Q: What does r2SCAN+rVV10 give for KAu$_{3}$S$_{2}$ (space group P-3m1, trigonal)?
A: The density-of-states mass of the electrons is 0.71 mₑ, the electron mass in the lightest direction is 0.33 mₑ, the electron mass in the heaviest direction is 1.05 mₑ, the electrons' distance to the next band at their edge is 1.45 eV, the density-of-states mass of the holes is 0.93 mₑ and the hole mass in the lightest direction is 0.36 mₑ.

Task: estimate the r2SCAN meta-GGA result for Pb2WO5 (space group C2/c).
Answer: density-of-states mass of the electrons 1.77 mₑ, electron mass in the lightest direction 0.76 mₑ, electron mass in the heaviest direction 2.21 mₑ, electrons' distance to the next band at their edge 0.28 eV, density-of-states mass of the holes 2.52 mₑ and hole mass in the lightest direction 1.04 mₑ

Q: What does r2SCAN+rVV10 give for Mg$_{2}$PbBi$_{2}$ (space group P-3m1, trigonal)?
A: The density-of-states mass of the electrons is 0.15 mₑ, the electron mass in the lightest direction is 0.07 mₑ, the electron mass in the heaviest direction is 1.03 mₑ, the electrons' distance to the next band at their edge is 0.90 eV, the density-of-states mass of the holes is 0.96 mₑ and the hole mass in the lightest direction is 0.26 mₑ.

Q: What does r2SCAN meta-GGA give for NbSe2Br2 (space group C2/m)?
A: The density-of-states mass of the electrons is 4.86 mₑ, the electron mass in the lightest direction is 0.27 mₑ, the electron mass in the heaviest direction is 7.71 mₑ, the electrons' distance to the next band at their edge is 1.00 eV, the density-of-states mass of the holes is 3.30 mₑ and the hole mass in the lightest direction is 0.91 mₑ.

Task: estimate the r2SCAN+rVV10 result for K$_{2}$Cu$_{2}$SnTe$_{4}$ (space group Fmm2, orthorhombic).
Answer: density-of-states mass of the electrons 0.36 mₑ, electron mass in the lightest direction 0.33 mₑ, electron mass in the heaviest direction 0.46 mₑ, electrons' distance to the next band at their edge 2.20 eV, density-of-states mass of the holes 1.49 mₑ and hole mass in the lightest direction 0.33 mₑ

Q: What does r2SCAN meta-GGA give for ordered Sr$_{0.5}$Ca$_{0.5}$PbS$_{2}$ (space group P2$_{1}$/m, monoclinic)?
A: The density-of-states mass of the electrons is 1.07 mₑ, the electron mass in the lightest direction is 0.17 mₑ, the electron mass in the heaviest direction is 5.63 mₑ, the electrons' distance to the next band at their edge is 0.07 eV, the density-of-states mass of the holes is 1.22 mₑ and the hole mass in the lightest direction is 0.16 mₑ.

Task: estimate the r2SCAN meta-GGA result for AgHg$_{2}$SbI$_{2}$ (space group I-42d, tetragonal).
Answer: density-of-states mass of the electrons 0.11 mₑ, electron mass in the lightest direction 0.12 mₑ, electron mass in the heaviest direction 0.13 mₑ, electrons' distance to the next band at their edge 2.62 eV, density-of-states mass of the holes 0.97 mₑ and hole mass in the lightest direction 0.77 mₑ

Task: estimate the r2SCAN+rVV10 result for BaCrTe$_{2}$ (space group Cmcm, orthorhombic).
Answer: density-of-states mass of the electrons 0.64 mₑ, electron mass in the lightest direction 0.40 mₑ, electron mass in the heaviest direction 1.58 mₑ, electrons' distance to the next band at their edge 0.54 eV, density-of-states mass of the holes 1.05 mₑ and hole mass in the lightest direction 0.37 mₑ

Q: What does r2SCAN meta-GGA give for stannite Cu$_{2}$ZnSiSe$_{4}$?
A: The density-of-states mass of the electrons is 0.13 mₑ, the electron mass in the lightest direction is 0.13 mₑ, the electron mass in the heaviest direction is 0.16 mₑ, the electrons' distance to the next band at their edge is 1.09 eV, the density-of-states mass of the holes is 1.43 mₑ and the hole mass in the lightest direction is 0.71 mₑ.

Q: What does r2SCAN+D4 give for AgHg$_{2}$PBr$_{2}$ (space group I-42d, tetragonal)?
A: The density-of-states mass of the electrons is 0.21 mₑ, the electrons' least distance to the next band, among the states near their edge is 2.28 eV, the electron mass in the lightest direction is 0.20 mₑ, the electron mass in the heaviest direction is 0.25 mₑ, the electrons' distance to the next band at their edge is 2.47 eV and the density-of-states mass of the holes is 1.13 mₑ.

Q: What does r2SCAN+rVV10 give for monoclinic Li$_{2}$TiO$_{3}$?
A: The density-of-states mass of the electrons is 3.66 mₑ, the electron mass in the lightest direction is 1.71 mₑ, the electron mass in the heaviest direction is 3.12 mₑ, the electrons' distance to the next band at their edge is 0.27 eV, the density-of-states mass of the holes is 5.85 mₑ and the hole mass in the lightest direction is 1.11 mₑ.

Task: estimate the r2SCAN+D3 result for rhombohedral SbI$_{3}$ (space group R-3, rhombohedral).
Answer: density-of-states mass of the electrons 4.378 mₑ, electron mass in the lightest direction 0.975 mₑ, electron mass in the heaviest direction 1.463 mₑ, electrons' distance to the next band at their edge 0.18 eV, density-of-states mass of the holes 5.779 mₑ and hole mass in the lightest direction 2.148 mₑ

Task: estimate the r2SCAN meta-GGA result for ordered SrMg$_{1.2}$Hg$_{0.8}$P$_{2}$ (space group C2/m, monoclinic).
Answer: density-of-states mass of the electrons 0.69 mₑ, electron mass in the lightest direction 0.17 mₑ, electron mass in the heaviest direction 1.69 mₑ, electrons' distance to the next band at their edge 0.17 eV, density-of-states mass of the holes 0.52 mₑ and hole mass in the lightest direction 0.20 mₑ

Q: What does r2SCAN meta-GGA give for ScSbO$_{4}$ (space group Cmmm, orthorhombic)?
A: The density-of-states mass of the electrons is 0.39 mₑ, the electron mass in the lightest direction is 0.328 mₑ, the electron mass in the heaviest direction is 0.583 mₑ, the electrons' distance to the next band at their edge is 2.92 eV, the density-of-states mass of the holes is 1.764 mₑ and the hole mass in the lightest direction is 1.633 mₑ.

Task: estimate the r2SCAN+rVV10 result for Tl2TeO6 (space group P321).
Answer: density-of-states mass of the electrons 0.15 mₑ, electron mass in the lightest direction 0.15 mₑ, electron mass in the heaviest direction 0.15 mₑ, electrons' distance to the next band at their edge 3.77 eV, density-of-states mass of the holes 3.81 mₑ and hole mass in the lightest direction 2.82 mₑ

Task: estimate the r2SCAN meta-GGA result for CrOsAs$_{4}$ (space group P2/m, monoclinic).
Answer: density-of-states mass of the electrons 2.39 mₑ, electron mass in the lightest direction 0.67 mₑ, electron mass in the heaviest direction 5.11 mₑ, electrons' distance to the next band at their edge 0.18 eV, density-of-states mass of the holes 2.48 mₑ and hole mass in the lightest direction 0.82 mₑ

Task: estimate the r2SCAN meta-GGA result for Ge2TeI2 (space group R-3m).
Answer: density-of-states mass of the electrons 2.09 mₑ, electron mass in the lightest direction 0.43 mₑ, electron mass in the heaviest direction 3.23 mₑ, electrons' distance to the next band at their edge 0.00 eV, density-of-states mass of the holes 0.39 mₑ and hole mass in the lightest direction 0.28 mₑ

Q: What does r2SCAN+D4 give for GaSiS (space group R-3m, rhombohedral)?
A: The density-of-states mass of the electrons is 0.22 mₑ, the electrons' least distance to the next band, among the states near their edge is 0.89 eV, the electron mass in the lightest direction is 0.21 mₑ, the electron mass in the heaviest direction is 0.27 mₑ, the electrons' distance to the next band at their edge is 0.97 eV and the density-of-states mass of the holes is 1.31 mₑ.

Q: What does r2SCAN+D4 give for IBr (space group Cmcm)?
A: The density-of-states mass of the electrons is 2.75 mₑ, the electrons' least distance to the next band, among the states near their edge is 0.06 eV, the electron mass in the lightest direction is 0.97 mₑ, the electron mass in the heaviest direction is 4.99 mₑ, the electrons' distance to the next band at their edge is 1.15 eV and the density-of-states mass of the holes is 3.62 mₑ.

Q: What does r2SCAN+rVV10 give for BiMnS$_{2}$Br (space group C2/m, monoclinic)?
A: The density-of-states mass of the electrons is 0.83 mₑ, the electron mass in the lightest direction is 0.25 mₑ, the electron mass in the heaviest direction is 2.74 mₑ, the electrons' distance to the next band at their edge is 0.48 eV, the density-of-states mass of the holes is 1.90 mₑ and the hole mass in the lightest direction is 0.63 mₑ.

Task: estimate the r2SCAN meta-GGA result for Li$_{2}$CdGeO$_{4}$ (space group I-42m, tetragonal).
Answer: density-of-states mass of the electrons 0.34 mₑ, electron mass in the lightest direction 0.35 mₑ, electron mass in the heaviest direction 0.36 mₑ, electrons' distance to the next band at their edge 3.91 eV, density-of-states mass of the holes 6.35 mₑ and hole mass in the lightest direction 1.79 mₑ

Q: What does r2SCAN meta-GGA give for LiNbO2 (space group P63/mmc)?
A: The density-of-states mass of the electrons is 5.52 mₑ, the electron mass in the lightest direction is 2.08 mₑ, the electron mass in the heaviest direction is 6.85 mₑ, the electrons' distance to the next band at their edge is 0.00 eV, the density-of-states mass of the holes is 0.81 mₑ and the hole mass in the lightest direction is 0.54 mₑ.

Task: estimate the r2SCAN+rVV10 result for Li$_{3}$PS$_{4}$ (space group I-43m, cubic).
Answer: density-of-states mass of the electrons 0.62 mₑ, electron mass in the lightest direction 0.63 mₑ, electron mass in the heaviest direction 0.63 mₑ, electrons' distance to the next band at their edge 2.11 eV, density-of-states mass of the holes 2.05 mₑ and hole mass in the lightest direction 1.06 mₑ

Q: What does r2SCAN meta-GGA give for sulvanite-type Cu$_{3}$TaS$_{4}$ (space group P-43m, cubic)?
A: The density-of-states mass of the electrons is 2.929 mₑ, the electron mass in the lightest direction is 1.272 mₑ, the electron mass in the heaviest direction is 1.272 mₑ, the electrons' distance to the next band at their edge is 0.70 eV, the density-of-states mass of the holes is 2.467 mₑ and the hole mass in the lightest direction is 1.022 mₑ.

Q: What does r2SCAN meta-GGA give for LiCaN (space group Pnma, orthorhombic)?
A: The density-of-states mass of the electrons is 0.32 mₑ, the electron mass in the lightest direction is 0.30 mₑ, the electron mass in the heaviest direction is 0.37 mₑ, the electrons' distance to the next band at their edge is 0.77 eV, the density-of-states mass of the holes is 3.90 mₑ and the hole mass in the lightest direction is 1.33 mₑ.

Task: estimate the r2SCAN meta-GGA result for Ca$_{2}$RuH$_{6}$ (space group Fm-3m, cubic).
Answer: density-of-states mass of the electrons 1.46 mₑ, electron mass in the lightest direction 0.72 mₑ, electron mass in the heaviest direction 0.72 mₑ, electrons' distance to the next band at their edge 1.35 eV, density-of-states mass of the holes 36.91 mₑ and hole mass in the lightest direction 12.13 mₑ

Q: What does r2SCAN+rVV10 give for Na$_{3}$SnSb$_{3}$Te$_{7}$ (space group R3, rhombohedral)?
A: The density-of-states mass of the electrons is 1.70 mₑ, the electron mass in the lightest direction is 0.18 mₑ, the electron mass in the heaviest direction is 0.33 mₑ, the electrons' distance to the next band at their edge is 0.28 eV, the density-of-states mass of the holes is 0.51 mₑ and the hole mass in the lightest direction is 0.26 mₑ.

Task: estimate the r2SCAN meta-GGA result for Pb$_{3}$Ti$_{2}$O$_{7}$ (space group Imm2, orthorhombic).
Answer: density-of-states mass of the electrons 5.85 mₑ, electron mass in the lightest direction 1.13 mₑ, electron mass in the heaviest direction 16.03 mₑ, electrons' distance to the next band at their edge 0.24 eV, density-of-states mass of the holes 1.58 mₑ and hole mass in the lightest direction 0.43 mₑ

Q: What does r2SCAN+rVV10 give for elpasolite Cs$_{2}$KScCl$_{6}$ (space group Fm-3m, cubic)?
A: The density-of-states mass of the electrons is 10.72 mₑ, the electron mass in the lightest direction is 3.44 mₑ, the electron mass in the heaviest direction is 3.44 mₑ, the electrons' distance to the next band at their edge is 0.29 eV, the density-of-states mass of the holes is 10.43 mₑ and the hole mass in the lightest direction is 3.00 mₑ.

Q: What does r2SCAN+D4 give for SbSeBr (space group Pnma)?
A: The density-of-states mass of the electrons is 1.14 mₑ, the electrons' least distance to the next band, among the states near their edge is 0.00 eV, the electron mass in the lightest direction is 0.24 mₑ, the electron mass in the heaviest direction is 0.72 mₑ, the electrons' distance to the next band at their edge is 0.35 eV and the density-of-states mass of the holes is 1.41 mₑ.

Task: estimate the r2SCAN+rVV10 result for spinel CdSc$_{2}$Se$_{4}$.
Answer: density-of-states mass of the electrons 0.24 mₑ, electron mass in the lightest direction 0.26 mₑ, electron mass in the heaviest direction 0.26 mₑ, electrons' distance to the next band at their edge 0.79 eV, density-of-states mass of the holes 1.78 mₑ and hole mass in the lightest direction 0.71 mₑ

Task: estimate the r2SCAN+rVV10 result for Tl2PdI4 (space group P4/mmm).
Answer: density-of-states mass of the electrons 0.70 mₑ, electron mass in the lightest direction 0.38 mₑ, electron mass in the heaviest direction 2.86 mₑ, electrons' distance to the next band at their edge 2.87 eV, density-of-states mass of the holes 0.51 mₑ and hole mass in the lightest direction 0.35 mₑ